DFT results

Formula	Space group	Functional	DD-r2SCANH minimum direct gap minus fundamental gap [eV]
CsB3O5	P41	DD-r2SCANH with spin-orbit coupling	0.00
BaSrNH	R3m	DD-r2SCANH with spin-orbit coupling	0.21
Y$_2$MgSe$_4$ spinel	-	DD-r2SCANH with spin-orbit coupling	0.00
CrVO4-type InPO$_4$	Cmcm	DD-r2SCANH with spin-orbit coupling	0.32
rock-salt AgBr	-	DD-r2SCANH with spin-orbit coupling	1.81
LiAgAs2Te4	C2/m	DD-r2SCANH with spin-orbit coupling	0.07
K2AgNbO4	Amm2	DD-r2SCANH with spin-orbit coupling	0.36
LuO(OH)	P2$_1$/m	DD-r2SCANH with spin-orbit coupling	0.01
Cs$_2$LiPS$_4$	C2/c	DD-r2SCANH with spin-orbit coupling	0.00
SrTa2V2O11	Cm	DD-r2SCANH with spin-orbit coupling	0.00
Sc(CN2)F	Pmmm	DD-r2SCANH	0.00
delafossite LaCuO$_2$	R$\bar{3}$m	DD-r2SCANH with spin-orbit coupling	0.03
MgGa$_2$Te$_4$	I$\bar{4}$	DD-r2SCANH with spin-orbit coupling	0.31
perovskite YGaO$_3$	Pnma	DD-r2SCANH with spin-orbit coupling	0.00
defect chalcopyrite HgGa$_2$S$_4$	-	DD-r2SCANH with spin-orbit coupling	0.00
AlRhO3	R3m	DD-r2SCANH with spin-orbit coupling	0.06
RbTaF6	R-3	DD-r2SCANH with spin-orbit coupling	0.02
cristobalite-type BPO$_4$	I$\bar{4}$	DD-r2SCANH	0.16
TlSeH	I4/m	DD-r2SCANH with spin-orbit coupling	0.00
CsBa$_2$LuS$_4$	Cmmm	DD-r2SCANH with spin-orbit coupling	0.00
Ruddlesden–Popper Li$_2$SrNb$_2$O$_7$	I4/mmm	DD-r2SCANH with spin-orbit coupling	0.48
half-Heusler HfIrSb	F-43m	DD-r2SCANH with spin-orbit coupling	0.00
CdGeO3 ilmenite	R-3	DD-r2SCANH with spin-orbit coupling	0.15
Tl2(C3H6)(B12H12)	R3	DD-r2SCANH with spin-orbit coupling	0.23